Within r2SCAN+rVV10 with HSE06 band edges, Si on Mg's site in MgZnSe2 [P-4m2] (an ordered alloy, in the growth that favours it most, with chemical potentials relative to the elements of 0 eV for Si and -2.1 eV for Mg) (remark: not checked against measurements) is found to have an energy of formation for net charge +2 with the electron chemical potential at the VBM of -1.86 eV, an energy of formation for net charge +1 with the electron chemical potential at the VBM of 0.15 eV, an energy of formation for net charge 0 with the electron chemical potential at the VBM of 2.08 eV, an energy of formation for net charge -1 with the electron chemical potential at the VBM of 5.32 eV, an energy of formation for net charge -2 with the electron chemical potential at the VBM of 8.77 eV and a formation energy for EF in the middle of the band gap of 1.09 eV. Within PBEsol, antipolar orthorhombic (Pbca) ZrO2 with Mg on 6.25% of the cation sites and compensating vacancies on 3.12% of the O sites (clamped to the polar phase's (111) plane at -2% biaxial strain, in its own lowest orientation, one quasi-random Zr30Mg2O62 cell) (remark: not checked against measurements) is found to have a calculated band gap (counting any defect levels) of 3.66 eV. A H interstitial defect in BN [F-43m, No. 216] (net spin 1 μB at charge 0 and 0 μB at charge -1, in a metastable form at charge -1) was studied in r²SCAN, where its ΔQ (0/-1) equals 0.85 amu^½ Å and its maximum atomic displacement between charge states 0 and -1 equals 0.15 angstrom. Within r2SCAN+rVV10 on r2SCAN geometries, an extra Fe atom in amorphous HfO2 (Fermi level at mid-gap) (remark: not checked against measurements; a learned potential made the glass) is found to have a thermodynamically stable charge state of 2 e. Within LAK on r2SCAN geometries, an O atom (bonded to 2 In and 1 Ga; 3.16 Å from the defect) at an O vacancy (charge +2; the missing O was bonded to 1 In and 2 Ga; nearest metals Ga at 2.6 Å, In at 2.7 Å, In at 2.9 Å, Ga at 2.9 Å and Ga at 3.5 Å) in amorphous In-Ga-O with In:Ga = 2:1 (remark: such values missed their lab check; a learned potential made the glass; includes a lasting rearrangement of the glass) is found to have a ¹⁷O quadrupole coupling C_Q (eQV_zz/h) of 5.14 MHz. Cu at the Σ11 (113)[1-10] STGB in fcc Al (substituting for Al, 2.52 solute atoms per nm²) was studied in LAK + Landauer transport (remark: the same calculation in r2SCAN missed its lab check on pure metals' clean boundaries; may not be converged), where its excess specific resistance relative to the clean boundary equals 0.047 fΩ m², its resistance-area product equals 0.408 fΩ m², its average electron reflection coefficient equals 36.5 % and its area-normalised Landauer conductance, G/A equals 0.8955 ×10¹⁵ S/m². Al(CH3)2 adsorbed on Al-terminated RuAl(100) precovered with 14.9 F per nm² (1.07 nm² cell) was studied in optB88-vdW//rev-vdW-DF2 (remark: the same calculation in rev-vdW-DF2 missed its lab check on clean surfaces; the surface itself rearranges), where its ΔEf (vs. Al(s), CH4(g), H2(g)) equals -1.29 eV. The band of the symmetric Si-C stretch of CH3 bonded to Si (one mode per cell) at the reacting site after the step SiMe3Cl → SiMe3* + Cl* on bare TiN(100) (1.2 nm² cell) was studied in r2SCAN+rVV10 (remark: the product may have lower forms), where its average interatomic distance in the bonds that stretch equals 1.884 angstrom and its Cartesian spring constant between the bonded atoms along the internuclear axis equals 13.1 eV/Å². An O atom (bonded to 3 Zr at 1.97 to 2.60 Å; 1.5 Å from the defect's centre; 2.1 Å into the amorphous ZrO2 from the interface) at an O vacancy (charge 0; 2.8 Å into the amorphous ZrO2 from the interface) in a stack of amorphous ZrO2 on amorphous SiO2 was studied in r2SCAN ΔSCF on HSE06 geometries (remark: atoms' shifts narrowly missed their lab check; one small model of the interface; includes a wider rearrangement of the stack; atoms move off their sites), where its O 1s core-level shift (CLS) referenced to the same atom in the defect-free cell equals -0.52 eV. *PtF4 → *PtF3 + *F over Pt(111) was studied in harmonic transition-state theory on r2SCAN+rVV10//rev-vdW-DF2 (remark: the same calculation in rev-vdW-DF2 missed its lab check on barriers), where its lg(k_fwd/s⁻¹) at 200 °C equals 6.0, its lg(k_fwd/s⁻¹) at 300 °C equals 7.2, its lg(k_fwd/s⁻¹) at 400 °C equals 8.0 and its log10(k_rev/s⁻¹) at 300 °C, per site at unit coverages equals 6.8. Within r2SCAN+rVV10 with HSE06 band edges + a hydrogenic model with r2SCAN's band mass, I replacing Se in rock-salt PbSe (in the growth that favours it most, with chemical potentials relative to the elements of -1.09 eV for I and -1.33 eV for Se) (remark: not checked against measurements) is found to have an energy of formation for net charge 0 with the electron chemical potential at the VBM of 0.43 eV. Within HSE06, Ru replacing Mg in ordered Mg0.5Zn0.5O [Pmc21, No. 26] (an ordered alloy) is found to have a dNN(Ru–O) at q = +3 of 1.77 angstrom, a Ru off-site displacement, q = +3 of 0.36 angstrom, a dNN(Ru–O) at q = +2 of 1.87 angstrom, a Ru off-site displacement, q = +2 of 0.29 angstrom, a dNN(Ru–O) at q = +1 of 2.04 angstrom and a Ru off-site displacement, q = +1 of 0.01 angstrom.